First-principles data

HISS predicts that an O vacancy with added NH near the interface of amorphous Al2O3 on amorphous InGaZnO4 (0.6 Å into the amorphous Al2O3 from interface 1) (remark: one site in one model; a lower structure may be missing; the passivant doesn't stay bonded at the defect; not checked against measurements) has a passivation reaction energy (negative if exothermic) exchanging atoms with N2 molecules and H2 molecules (Fermi level at mid-gap of amorphous InGaZnO4) of 2.50 eV and a passivation reaction energy (negative if exothermic) from NH3, releasing H2 (Fermi level at mid-gap of amorphous InGaZnO4) of 3.73 eV. HSE06 predicts that the oxygen vacancy complexed with NH in the vicinity of the SiO2/InGaZnO4 interface (both amorphous, model 2) (at a depth of 3.2 Å in amorphous InGaZnO4 from interface 1) (remark: one site in one model; a nearby site is lower; a lower state of another sort isn't counted; a lower structure may be missing; the passivant doesn't stay bonded at the defect; not checked against measurements) has a passivation reaction energy (negative if exothermic) exchanging atoms with N2 molecules and H2 molecules (Fermi level at mid-gap of amorphous InGaZnO4) of 0.09 eV and a passivation reaction energy (negative if exothermic) from NH3, releasing H2 (Fermi level at mid-gap of amorphous InGaZnO4) of 1.21 eV. r2SCAN gives a Si dangling bond (backed by three Si, a model of the Pb1 centre) with added NH2 near the interface of SiO2 on Si(001) (0.7 Å into the Si from interface 2) (remark: one site in one model; the site was built around H, so may be tight; a lower structure may be missing; not checked against measurements) a passivation reaction energy (negative if exothermic) exchanging atoms with N2 molecules and H2 molecules (Fermi level at mid-gap of Si) of -2.24 eV and a passivation reaction energy (negative if exothermic) from NH3, releasing 1/2 H2 (Fermi level at mid-gap of Si) of -1.25 eV.